{"compound": "parallel bilayer of WS2 on MoS2 midway between AbA BcB and AbA CaC stacking", "system": "letters run bottom to top, capital letters denote anions, lattice-matched by strain, E_ext = D/ε_0 out of plane, positive upward, no ionic relaxation in the field", "method": "rev-vdW-DF2", "remark": "not checked against measurements", "stacking energy relative to AbA BcB in an external electric field of -2 V/nm [meV per unit cell]": 15.80, "stacking energy relative to AbA BcB in an external electric field of -1 V/nm [meV per unit cell]": 15.54, "stacking energy relative to AbA BcB in an external electric field of -0.4 V/nm [meV per unit cell]": 15.38, "stacking energy relative to AbA BcB in an external electric field of 0 V/nm [meV per unit cell]": 15.27, "stacking energy relative to AbA BcB in an external electric field of 0.4 V/nm [meV per unit cell]": 15.16, "stacking energy relative to AbA BcB in an external electric field of 1 V/nm [meV per unit cell]": 14.99}
{"compound": "amorphous HfO2 between TiN(001) electrodes with 5.2 more O per nm²", "system": "Hf atom (bonded to 6 O at 1.96 to 2.45 Å; 5.5 Å into the amorphous HfO2 from the electrode's outer plane) in a stack", "method": "r2SCAN meta-GGA", "remark": "one small model of the interface; the stack has a lower, rebuilt form", "hafnium net charge from Bader partitioning of the ground-state density [e]": 2.72, "number of electrons gained by the core-ionized atom in bands within ~1 eV of E_F": 0.21}